Calculated properties

[ωB97M-V//r²SCAN+rVV10] a-SiO2 (4.1 OH/nm²), reaction O-H* + Ti(NMe2)4 → O-Ti(NMe2)3* + HNMe2 (Ti(NMe2)4 = tetrakis(dimethylamido)titanium) at a full inhibitor layer of bis(dimethylamino)dimethylsilane (bound by SiMe2(NMe2)2 + H* → SiC4H12N* + C2H7N; 2.1 per nm²), surface cell area 1.45 nm² (remark: not checked against measurements; an unconfirmed saddle; one patch of a glass that a learned potential made; the slab has a lower form): TS energy relative to separated reactants = -0.35 eV, ΔE‡ (from the adsorbed state) = 0.44 eV, shift of the transition-state energy by the inhibitor, inhibited less uninhibited surface, each at its best site = 0.99 eV
[rev-vdW-DF2//r²SCAN+rVV10] a-Al2O3 (7.2 OH/nm²), reaction O-H* + Ru(cymene)(chd) → O-Ru(chd)(cymene·H)* (Ru(cymene)(chd) = (1,3-cyclohexadiene)(p-cymene)ruthenium), surface cell area 1.11 nm² (remark: r2SCAN+rVV10 missed its lab check on barriers; a lower path may exist; an approximate top, which may be no true saddle; crowded by its periodic images; one patch of a glass that a learned potential made; the slab has a lower form): TS energy relative to separated reactants = 0.91 eV